We ran PBEsol ΔSCF on r²SCAN+rVV10 geometries on a surface Ir atom (bonded to 9 Ir, and to Cl of the adsorbate; level with the adsorbate-free surface's top heavy atom; one of 4 alike) beside the adsorbed product of the step TaCl5 → TaCl4* + Cl* on adsorbate-free Ir (111) facet (adsorbate coverage of 0.98 per nm²) (remark: its lab check passed, but had no case like this; the product may have lower forms) and found that its Ir 4f7/2 core-electron binding energy (CEBE) from E_F on a scale anchored to one measured line is 60.46 eV and its Ir 4f7/2 core-level shift with respect to the substrate line is -0.35 eV.